Computed values

SrSnS₃ [Cmcm]
functional: r2SCAN meta-GGA
root-mean-square displacement of Sr along one axis at 0 K: 0.045 angstrom
root-mean-square displacement of Sn along one axis at 0 K: 0.037 angstrom
root-mean-square displacement of S along one axis at 0 K: 0.053 angstrom

CsNaSe [P4/nmm]
functional: r²SCAN+rVV10
root-mean-square displacement of Cs along one axis at 0 K: 0.050 angstrom
root-mean-square displacement of Na along one axis at 0 K: 0.070 angstrom
root-mean-square displacement of Se along one axis at 0 K: 0.050 angstrom

InB₄O₇ [Pmn2₁]
functional: r2SCAN meta-GGA
root-mean-square displacement of In along one axis at 0 K: 0.040 angstrom
root-mean-square displacement of B along one axis at 0 K: 0.048 angstrom
root-mean-square displacement of O along one axis at 0 K: 0.049 angstrom

pyrite-type MgTe2 [Pa-3]
functional: r²SCAN+rVV10
root-mean-square displacement of Mg along one axis at 0 K: 0.063 angstrom
root-mean-square displacement of Te along one axis at 0 K: 0.040 angstrom

Ca₃AlN₃ [Cmce]
functional: r2SCAN meta-GGA
root-mean-square displacement of Ca along one axis at 0 K: 0.049 angstrom
root-mean-square displacement of Al along one axis at 0 K: 0.045 angstrom
root-mean-square displacement of N along one axis at 0 K: 0.059 angstrom

NaNi(SO4)F·2H2O [P21/m]
functional: r²SCAN+U
root-mean-square displacement of Na along one axis at 0 K: 0.074 angstrom
root-mean-square displacement of Ni along one axis at 0 K: 0.043 angstrom
root-mean-square displacement of H along one axis at 0 K: 0.139 angstrom
root-mean-square displacement of S along one axis at 0 K: 0.044 angstrom
root-mean-square displacement of O along one axis at 0 K: 0.066 angstrom
root-mean-square displacement of F along one axis at 0 K: 0.063 angstrom

K2Cd(CO3)2 [R-3m]
functional: r2SCAN meta-GGA
root-mean-square displacement of K along one axis at 0 K: 0.060 angstrom
root-mean-square displacement of Cd along one axis at 0 K: 0.040 angstrom
root-mean-square displacement of C along one axis at 0 K: 0.054 angstrom
root-mean-square displacement of O along one axis at 0 K: 0.069 angstrom

Ca₇H₁₂Cl₂ [P-6]
functional: r2SCAN meta-GGA
root-mean-square displacement of Ca along one axis at 0 K: 0.050 angstrom
root-mean-square displacement of H along one axis at 0 K: 0.141 angstrom
root-mean-square displacement of Cl along one axis at 0 K: 0.055 angstrom

LiNdP4O12 [C2/c]
functional: r2SCAN meta-GGA
root-mean-square displacement of Li along one axis at 0 K: 0.083 angstrom
root-mean-square displacement of Nd along one axis at 0 K: 0.033 angstrom
root-mean-square displacement of P along one axis at 0 K: 0.041 angstrom
root-mean-square displacement of O along one axis at 0 K: 0.060 angstrom

Ni2TiAl [Fm-3m]
functional: r2SCAN meta-GGA
root-mean-square displacement of Ni along one axis at 0 K: 0.048 angstrom
root-mean-square displacement of Ti along one axis at 0 K: 0.041 angstrom
root-mean-square displacement of Al along one axis at 0 K: 0.048 angstrom

Pd₃P₂Se₆S₂ [P-3m1]
functional: r²SCAN+rVV10
root-mean-square displacement of Pd along one axis at 0 K: 0.041 angstrom
root-mean-square displacement of P along one axis at 0 K: 0.050 angstrom
root-mean-square displacement of Se along one axis at 0 K: 0.045 angstrom
root-mean-square displacement of S along one axis at 0 K: 0.068 angstrom

η-AuSn₄ [Ccce]
functional: r2SCAN meta-GGA
root-mean-square displacement of Au along one axis at 0 K: 0.040 angstrom
root-mean-square displacement of Sn along one axis at 0 K: 0.046 angstrom